[r2SCAN+rVV10] TaVO₄ (space group P4̄2₁m): net magnetic moment μ = 0.00 μ_B/atom
[r2SCAN] Au2Ti2Ta2N3 (space group R-3m), (0001) surface: γ_surf = 1.03 J/m²
[r2SCAN] Ta₄GeC₃ (space group P6₃/mmc), (0001) surface: WF = 5.16 eV
[r2SCAN+rVV10] NbPt₃ (space group I4/mmm): formation energy = -0.71 eV per atom
[r2SCAN] Sr₂Sc₂O₅ (space group C2/m): STH level depth = 2.38 eV, E_ST(h⁺) = 1.02 eV
[PBEsol] TiWMn2 (space group Fm-3m), compare: elements: PBEsol equilibrium volume = 12.78 Å3/atom, formation energy calculated with the PBEsol functional = -0.230 eV per atom
[r2SCAN] Lu₅Pd₂Cu (space group I4/mcm), (112) surface: WF = 3.06 eV
[r2SCAN+U] Rh₂Mo₃O₁₂ (space group C2/c): ρ_calc = 4.00 g cm⁻³, decomposition energy ΔE_d (compound minus competing phases) = 28 meV per atom
[r2SCAN] TiO₂ (space group Pbcn): shear modulus of elasticity = 112 GPa, Young's modulus = 289 GPa [experimental value: TiO2 (rutile, P42/mnm): shear modulus 109.48 GPa (single crystal, 298 K, Hill average from single-crystal constants, Brillouin scattering), Young's modulus 293 GPa]
[r2SCAN+U] Ti₁₁RuO₂₄ (space group C222) (remark: the magnetic order is undecided): net magnetic moment μ = 0.06 μ_B/atom
[r2SCAN] Mg₃Pt₁₇Ga₄ (space group P422), (101) surface: γ_surf = 1.83 J/m²
[HSE06] RbNbO₃ (space group P4mm): net magnetic moment μ = 0.00 μ_B/atom
[r2SCAN] Ag₂TeO₄ (space group Fd3̄m): formation energy = -0.57 eV per atom
[r2SCAN] Ir₅PtBeZnAl₄ (space group Imm2): compression modulus = 244 GPa
[r2SCAN] Ti₈Ga₄Ge₁₂H (space group Cm), no spin: formation energy = -0.40 eV per atom
[r2SCAN+rVV10] RbDyTe₂ (space group R3̄m) (remark: 4f moments left out): net magnetic moment μ = 0.00 μ_B/atom
[r2SCAN] Ce₂AsO₂ (space group I4/mmm): ρ_calc = 6.92 g cm⁻³, decomposition energy ΔE_d (compound minus competing phases) = -7 meV per atom, cohesive energy = 6.27 eV per atom, DOS at E_F = 1.10 per eV per atom
[HSE06] NaCu₃Hf₂O₆ (space group C2/m): average volume per atom = 13.7 Å3/atom
[HSE06] CuCd₂InS₄ (space group I4̄2m): calculated electronic band gap = 1.47 eV
[r2SCAN] HfZrC₂ (space group R3̄m), (101̄4) surface, slab: large: meta-GGA (r2SCAN) adsorption energy for *H = -0.60 eV
[r2SCAN] AcGaO₃ (space group R3̄c): formation energy = -2.96 eV per atom
[r2SCAN+U] Ni2Pd5O12 (space group P2/m): average surface energy γ_avg of the Wulff particle = 0.86 J/m², area fraction of the dominant facet family in the Wulff shape = 49 %, equilibrium crystal shape (ECS) flatness = 3.02, elongation of the equilibrium crystal shape = 1.06, formation energy E_f of 5 nm NPs = -0.550 eV per atom
[r2SCAN+rVV10] Y₂PtTe₂ (space group P3̄m1): net magnetic moment μ = 0.00 μ_B/atom
[HSE06] NaLaSiO₄ (space group Pnma): calculated electronic band gap = 6.07 eV
[r2SCAN] Sr2Bi (space group I4/mmm): net magnetic moment μ = 0.00 μ_B/atom
[HSE06] Bi₂GeO₅ (space group Cmc2₁): net magnetic moment μ = 0.00 μ_B/atom
[r2SCANh] PdPtHf₁₅Ti₇O₄₈ (space group Cmm2): ρ_calc = 8.05 g cm⁻³
[r2SCAN] tetragonal SrSnO₃ (space group I4/mcm), (110) surface: γ_surf = 1.31 J/m²
[r2SCAN] BiScO₃ (space group R3c): ρ_calc = 7.27 g cm⁻³, decomposition energy ΔE_d (compound minus competing phases) = 27 meV per atom, cohesive energy = 5.51 eV per atom
[the study of adsorption in HSE06+D4 (starting from r2SCAN's structures)] Cu₅S₃ (space group C2/m), (001) surface (remark: on one of two sides that nearly tie): HSE06+D4 adsorption energy of hydrogen = -0.40 eV
[r2SCAN+rVV10] K₃Sc₄Te₈ (space group R3̄m): ρ_calc = 4.39 g cm⁻³, decomposition energy ΔE_d (compound minus competing phases) = 26 meV per atom, cohesive energy = 4.05 eV per atom, DOS at E_F = 0.16 per eV per atom
[r2SCAN] Ca₃YO₄ (space group Pm3̄m): net magnetic moment μ = 0.00 μ_B/atom